| crystal | space group | functional | magnetic moment [μ_B/atom] |
|---|---|---|---|
| IrPTe | Pbca | HSE06 hybrid DFT | 0.0 |
| LiBiSe₂ | R3̄m | HSE06 hybrid DFT | 0.0 |
| BiGaO2 | I-4m2 | r2SCAN meta-GGA | 0.0 |
| ZnPt₃O₆ | Cmmm | r2SCAN meta-GGA | 0.0 |